First-principles data

* InGaZnO4 in the amorphous state, O atom (bonded to 2 In and 2 Zn; 3.79 Å from the defect) at interstitial H (charge -1; as H on metal; nearest metals Zn at 1.7 Å, In at 1.8 Å, Zn at 2.8 Å, In at 2.8 Å and Ga at 2.9 Å): r²SCAN (remark: such values missed their lab check; a learned potential made the glass; usually not the lowest form at this charge) ¹⁷O NMR quadrupolar coupling parameter C_Q 3.72 MHz, electric field gradient asymmetry parameter 0.20